Computed values

## interstitial H in amorphous In-Zn oxide (In:Zn = 2:1)
r2SCAN results
remark: a learned potential made the glass; not checked against measurements; the RPA puts such levels lower in energy
standard deviation across samples of the (+1/-1) charge transition level, using the most stable site for each charge state (hydride only for charge -1): 0.07 eV

## H_i in a-In-Ga-Zn-O (In:Ga:Zn = 5:1:6)
r2SCAN results
remark: a learned potential made the glass; not checked against measurements; the RPA puts such levels lower in energy; some of its traps are shallow in r2SCAN, and may ionise in a larger cell
inter-sample standard deviation of the +1/-1 thermodynamic charge transition level, between the lowest-energy sites of each charge state: 0.11 eV

## H_i in a-In-Ga-Zn-O (In:Ga:Zn = 1:3:6)
HISS results
remark: a learned potential made the glass; not checked against measurements
standard deviation across samples of the (+1/-1) charge transition level, using the most stable site for each charge state (hydride only for charge -1): 0.19 eV

## H_i in amorphous InGaZnO<sub>4</sub> with a low mass density of 5.24 g/cm³
HSE06 (relaxed in HSE06) results
remark: a learned potential made the glass; not checked against measurements; the RPA puts such levels lower in energy
standard deviation across samples of the (+1/-1) charge transition level, using the most stable site for each charge state (hydride only for charge -1): 0.14 eV

## interstitial H in amorphous In-Ga-Zn oxide (In:Ga:Zn = 2:2:1)
DD-PBE0 results
remark: a learned potential made the glass; not checked against measurements; some of its traps are shallow in r2SCAN, and may ionise in a larger cell
inter-sample standard deviation of the +1/-1 thermodynamic charge transition level, between the lowest-energy sites of each charge state: 0.24 eV

## V_O defect in amorphous In-Ga oxide, In/Ga = 3/1
HSE06 results
remark: a learned potential made the glass; not checked against measurements; the RPA puts such levels lower in energy; some of its traps are shallow in r2SCAN, and may ionise in a larger cell
inter-sample standard deviation of the +2/0 thermodynamic charge transition level, between the lowest-energy sites of each charge state: 0.12 eV

## H_i in a-In-Ga-Zn-O (In:Ga:Zn = 10:1:1)
HISS results
remark: a learned potential made the glass; not checked against measurements
standard deviation across samples of the (+1/-1) charge transition level, using the most stable site for each charge state (hydride only for charge -1): 0.12 eV

## H at an interstitial site in a-In<sub>2</sub>O<sub>3</sub>
DD-PBE0 results
remark: a learned potential made the glass; not checked against measurements; some of its traps are shallow in r2SCAN, and may ionise in a larger cell
inter-sample standard deviation of the +1/-1 thermodynamic charge transition level, between the lowest-energy sites of each charge state: 0.17 eV

## H interstitial in an amorphous In-Ga mixed oxide (In:Ga = 1:1 by moles of metal)
r2SCAN results
remark: a learned potential made the glass; not checked against measurements; the RPA puts such levels lower in energy; some of its traps are shallow in r2SCAN, and may ionise in a larger cell
inter-sample standard deviation of the +1/-1 thermodynamic charge transition level, between the lowest-energy sites of each charge state: 0.19 eV

## H_i in a-In-Ga-Zn-O (In:Ga:Zn = 4:1:1)
r2SCAN results
remark: a learned potential made the glass; not checked against measurements; the RPA puts such levels lower in energy
standard deviation across samples of the (+1/-1) charge transition level, using the most stable site for each charge state (hydride only for charge -1): 0.16 eV

## H interstitial in an amorphous In-Zn mixed oxide (In:Zn = 1:3 by moles of metal)
r2SCAN results
remark: a learned potential made the glass; not checked against measurements; the RPA puts such levels lower in energy
standard deviation across samples of the (+1/-1) charge transition level, using the most stable site for each charge state (hydride only for charge -1): 0.10 eV

## H interstitial in an amorphous In-Zn mixed oxide (In:Zn = 1:1 by moles of metal)
HSE06 (relaxed in HSE06) results
remark: a learned potential made the glass; not checked against measurements; the RPA puts such levels lower in energy; some of its traps are shallow in r2SCAN, and may ionise in a larger cell
inter-sample standard deviation of the +1/-1 thermodynamic charge transition level, between the lowest-energy sites of each charge state: 0.22 eV